Simulation summary

compound  space group  case  method  remark  result
MgZnIn4O8  Amm2  -  mBJ  -  mean electron mass 0.29 electron masses
ordered CuIn₀.₂₅Ga₀.₂₅Al₀.₅S₂  Amm2  -2% uniaxial strain along [100]  r2SCAN  -  lattice constant a 7.387 Å; lattice constant b 7.532 Å; lattice constant c 10.87 Å; density 4.115 g/cm³; mean distance to the nearest neighbour 2.284 Å; shortest distance from In to its first shell of neighbours 2.454 Å
Sr2AgO2Cl  R-3m  -  PBEsol  doubtful  hole mass (harmonic mean over directions) 5.097 m_e
ordered Cd₀.₂₅Zn₀.₇₅S₀.₆₂₅Te₀.₃₇₅  P3m1  -  PBEsol  -  energy of formation -0.54 eV per atom
RuTlCsBr₆  F4̄3m  -  AM05  -  net moment 0.22 μB per atom
PdFeNb₆  Pm3̄  -  r2SCAN  -  density of states within about 0.2 eV of the Fermi level 0.721 states/eV per atom; shear modulus (Hill average) 83.81 GPa; Young's modulus (Hill average) 221.0 GPa; elastic constant C11 383.9 GPa; elastic constant C12 112.8 GPa; elastic constant C44 60.13 GPa
PdCu15  P-6m2  -  PBEsol  -  lowest optical phonon at the zone centre (negative if imaginary) 74.31 cm⁻¹
C₆H₁₄N₂Te₁₀  P1̄  -  r2SCAN+D4  -  energy of formation 0.25 eV per atom